Computed values

formula  symmetry  case  method  remark  result
WSn<sub>3</sub>S<sub>2</sub>Se<sub>6</sub>  P2/m  -  DFT-LDA  -  DOS near E<sub>F</sub> (about ±0.4 eV) 0.369 states/eV per atom
PuAl<sub>3</sub>  Pm-3m  -  r2SCAN+SOC  -  DOS near E<sub>F</sub> (about ±0.4 eV) 0.932 states/eV per atom; largest on-site spin moment 5.003 μB; magnitude of the largest atomic orbital magnetic moment 1.628 μB
Hf<sub>2</sub>Zr<sub>2</sub>C<sub>2</sub>SeS  P-6m2  P-6m2 order with 37% unlike pairs  HSE06 hybrid DFT  -  DOS near E<sub>F</sub> (about ±0.4 eV) 0.167 states/eV per atom
C<sub>8</sub>H<sub>7</sub>Cl<sub>4</sub>N<sub>2</sub>O<sub>2</sub>  P2<sub>1</sub>/m  -  r2SCAN+rVV10  -  DOS near E<sub>F</sub> (about ±0.4 eV) 0.054 states/eV per atom
ZrPd<sub>6</sub>Ga  Cmmm  P4/mmm order  r2SCAN meta-GGA  -  DOS near E<sub>F</sub> (about ±0.4 eV) 0.381 states/eV per atom
In<sub>7</sub>Pb<sub>5</sub>  Pmm2  +2.25% biaxial strain in the (001) plane  HSE06 hybrid DFT  -  DOS near E<sub>F</sub> (about ±0.4 eV) 0.440 states/eV per atom; mean in-plane stress (negative in compression) 0.611 GPa
HfZrTi<sub>2</sub>Si<sub>8</sub>  Pm  -1.6% biaxial strain in the (100) plane  DFT (PBEsol)  -  DOS near E<sub>F</sub> (about ±0.4 eV) 0.280 states/eV per atom; total energy per atom referenced to zero strain 6.529 meV per atom; mean in-plane stress (negative in compression) -4.330 GPa
MnCu5Al  P4/mmm  -  r2SCAN meta-GGA  not the ground state  DOS near E<sub>F</sub> (about ±0.4 eV) 0.384 states/eV per atom; VRH shear modulus G 28.60 GPa; Hill Young's modulus E<sub>H</sub> 79.39 GPa; highest Gamma-point phonon wavenumber of the calculated cell 327.6 cm⁻¹; largest on-site spin moment 4.036 μB; Poisson's ratio from the Hill-averaged bulk and shear moduli 0.388
TaNbIr10  C2/m  -  DFT (PBEsol)  -  DOS near E<sub>F</sub> (about ±0.4 eV) 0.676 states/eV per atom; VRH shear modulus G 219.3 GPa; Hill Young's modulus E<sub>H</sub> 546.0 GPa; Poisson's ratio from the Hill-averaged bulk and shear moduli 0.245; longitudinal wave velocity of the polycrystalline aggregate 5.559 km/s; polycrystalline transverse sound velocity 3.232 km/s
YMnC<sub>2</sub>  Cmcm  spins up-down-up-down  DFT-LDA  -  DOS near E<sub>F</sub> (about ±0.4 eV) 0.653 states/eV per atom; largest on-site spin moment 0.692 μB
Sn2Si4C5Ge  Pmm2  at 10 GPa  r2SCAN meta-GGA  -  DOS near E<sub>F</sub> (about ±0.4 eV) 0.077 states/eV per atom
Ti<sub>2</sub>Rh<sub>2</sub>Co<sub>2</sub>ZnAl  P-4m2  P-4m2 order with 100% unlike pairs  DFT-LDA  -  DOS near E<sub>F</sub> (about ±0.4 eV) 0.619 states/eV per atom
Pd<sub>8</sub>Sn<sub>3</sub>  C2/m  -  MVS  doubtful: the average over energy may be far from the value at the Fermi level itself, and can even change the other way  DOS near E<sub>F</sub> (about ±0.4 eV) 0.378 states/eV per atom
CoCu<sub>6</sub>Al<sub>7</sub>  P2/m  +0.75% biaxial strain in the (001) plane  r2SCAN+rVV10  doubtful: the k-mesh, or the interpolation on it, may be too coarse  DOS near E<sub>F</sub> (about ±0.4 eV) 0.243 states/eV per atom
TaNb3S8  Imm2  at 1.5 GPa  GFN1-xTB (tight binding)  -  DOS near E<sub>F</sub> (about ±0.4 eV) 0.900 states/eV per atom
Ba<sub>2</sub>Cu<sub>2</sub>BiAs  P-6m2  P-6m2 order with 50% unlike pairs  SOGGA  -  DOS near E<sub>F</sub> (about ±0.4 eV) 0.251 states/eV per atom